Simulation summary

## HgSi<sub>2</sub>O<sub>4</sub> in R-3m, #166
r2SCAN results
remark: or more
electron mass in the heaviest direction: 50 mₑ

## InZrS<sub>3</sub>Cl in P2<sub>1</sub>/m, #11
r²SCAN+rVV10 results
remark: or more
electron mass in the heaviest direction: 50 mₑ